Computed values

Within WC, a Ga dopant on a Cd site (next to 1 S, 2 Se and 1 Te) in triclinic ordered CdS₀.₂Se₀.₂Te₀.₆ (P1) (1 in 15) (remark: doubtful: it includes the strain energy of another functional's geometry) is found to have a substitution energy of 0.74 eV.